First-principles data

We ran ωB97X-D3(BJ) on the gas-phase protolysis TiF4 + CH3SH → Ti(CH3S)F3 + HF and found that its activation entropy at 298 K and 1 bar (from separated reactants, singlet path) is -146.7 J/(mol K) and its zero-point contribution to the activation enthalpy (from separated reactants, singlet path) is -2.4 kJ/mol.
We ran ωB97X-D3(BJ) on the gas-phase abstraction pathway from Nb(CH3O)5 + CH3 to Nb(CH3O)4(HCHO) + CH4 and found that its activation entropy at 298 K and 1 bar (from separated reactants, doublet path) is -150.0 J/(mol K) and its zero-point contribution to the activation enthalpy (from separated reactants, doublet path) is -1.5 kJ/mol.